Ba2ZrTiO6 (Fm-3m) (-1.5% uniaxial strain along [111]) was studied in RPBE, where its hole eff. mass (directional harmonic avg.) equals 1.251 m₀.
Within optB88-vdW, titania-II (Pbcn) is found to have a hole eff. mass (directional harmonic avg.) of 1.121 m₀. Experiment gives TiO2 (anatase, I41/amd) a hole mass of 0.8 m_e (298 K).
Within PBEsol, ScNbO4 (scandium orthoniobate) (P21) (remark: doubtful) is found to have a hole eff. mass (directional harmonic avg.) of 1.651 m₀.
Within LDA (VWN), ScAl5N6 (C2/m) is found to have a hole eff. mass (directional harmonic avg.) of 0.562 m₀.